r2SCAN+rVV10 predicts that a (11-20)-oriented PdTeSe surface in #156 (5.9 Å thick) has a WF of 5.16 eV.
HSEsol predicts that a (001)-oriented rock salt tin(II) telluride surface in #225 (12.6 Å thick) has an electron affinity of 3.61 eV. Experiment gives SnTe (cubic, Fm-3m) an electron affinity of 4.5 eV (298 K).
DFT-PBEsol predicts that a (110) surface slab of SrCaPBr (with a thickness of about 9 Å, orientation given in the ordered crystal's own axes) has an electron affinity of 2.80 eV.
DFT-PBEsol gives Ge2STe in Pm a unit-cell edge length a of 4.160 Å, a cell parameter along the b axis of 3.962 Å and a c of 5.804 Å.